formula & space group & functional & remark & structural energy difference relative to the R3m form [meV per atom] \\
\hline
2H-NbS$_{2}$ & - & DFT (LDA) & doubtful: it includes the strain energy of another functional's geometry & 1.95 \\
InN & P6$_{3}$/mmc, No. 194 & DFT (r2SCAN) & - & 348.5 \\